crystal	space group	system	functional	result
perovskite-type PrRh₃B	-	-	r2SCAN	calculated density 9.99 g/cm3; formation energy with respect to competing phases -49 meV/atom; density of states at the Fermi energy 0.54 per eV per atom
monoclinic CuMg$_{2}$V$_{2}$O$_{8}$	P2$_{1}$/c	-	r2SCAN+U with the gap of HSE06, with independent particles	film extinction coefficient at 365 nm 0.00; refractive index n of the film at 365 nm 2.16
Pb3GeTe4	P4/mmm	-	r2SCAN+rVV10, harmonic	ω$_{min}$ at cell-doubling q-points (r2SCAN, negative if imaginary) -112 1/cm; max. phonon frequency at q = 0 (r2SCAN, without NAC) 123 1/cm; lowest Γ-point optical phonon frequency (r2SCAN, negative if imaginary) -113 1/cm; upper limit of the r2SCAN phonon spectrum 142 1/cm; max. imag. phonon freq. (r2SCAN, listed as negative, 0 if none) -113 1/cm
orthorhombic Ti$_{3}$Zn$_{2}$Ga	Cmmm	-	r2SCAN	maximum local moment m$_{max}$ 0.82 μB; μ_0M_s 0.00 T; magnitude of the spin polarisation P at the Fermi energy 0.00 %; E(lowest non-FM order) − E(FM) -9 meV per magnetic atom
tetragonal SmRuGe	P4/nmm	-	r2SCAN	ρ$_{el}$-ph (T = 300 K, lowest-resistivity direction) 54.14 uOhm cm
TiRu3O8	Immm	-	r2SCAN, with independent particles	film extinction coefficient at 365 nm 1.32; refractive index n of the film at 365 nm 2.45
monoclinic AsS$_{2}$	C2	temperature: 300	HSE06+D3	lattice thermal conductivity along the most conductive direction at 300 K from the Boltzmann transport equation with HSE06 3.01 W m⁻¹ K⁻¹; average isotopically pure lattice thermal conductivity at 300 K (BTE, HSE06) 1.84 W m⁻¹ K⁻¹; HSE06-BTE ratio of four-phonon to total scattering for heat-conducting modes at T = 300 K 13.6 %; phonon MFP at 50% of cumulative κ$_{L}$ at 300 K from the HSE06 Boltzmann transport equation 17.7 nm; lattice contribution to the a-axis thermal conductivity at 300 K (HSE06 + BTE) 3.01 W m⁻¹ K⁻¹; HSE06 phonon thermal conductivity in the b direction at 300 K from Boltzmann transport theory 2.00 W m⁻¹ K⁻¹
Ag2InAlSe4	I-4	temperature: 600, bands: hse06, carriers: holes, doping: 19	phonons at Γ and the response to a field (r2SCAN+rVV10)	static dielectric constant used in AMSET 9.6; effective phonon energy for polar optical scattering 24 meV
orthorhombic Ba$_{2}$In$_{2}$O$_{5}$	Pbca	-	Boltzmann equation in r2SCAN	average frequency-normalised phonon broadening at 300 K at the r2SCAN level 8.7 %
perovskite BiInO$_{3}$	Pna2$_{1}$	-	r2SCAN, on the structure from r2SCANh, of the electrons alone, at long wavelengths	n (r²SCAN) 2.317; Δn (r2SCAN) 0.096
BaBi2O4	C2/m	(100) surface	r2SCAN+rVV10	specific surface energy 0.18 J/m²
tetragonal ordered MgSn$_{0.5}$Ge$_{0.5}$P$_{2}$	I-4	temperature: 900, carriers: electrons, doping: 19	r2SCAN	ratio of POP to total scattering rate for electrons in the pristine crystal at T = 900 K 85 %; Fröhlich scattering rate for electrons in the pristine material at 900 K 111.7 per ps; n-type electrical conductivity from AMSET at a carrier density of 10¹⁹ cm⁻³ and T = 900 K 23 S/cm; conduction-band deformation potential 1.4 eV; ε$_{∞}$ (AMSET input) 8.3; static dielectric constant used in AMSET 10.7